First-principles data

Sr5P2O2 (P4_2/mbc) was studied in r²SCAN+rVV10, where its density equals 4.08 g/cm^3, its ΔE vs. competing phases equals 29 meV per atom and its cohesive energy of the solid equals 4.56 eV per atom.
Within r2SCAN, Zr2CuSi (P4/mbm) is found to have a density of 6.46 g/cm^3, a ΔE vs. competing phases of 75 meV per atom, a cohesive energy of the solid of 5.57 eV per atom and a density of states at the Fermi level of 0.70 per eV per atom.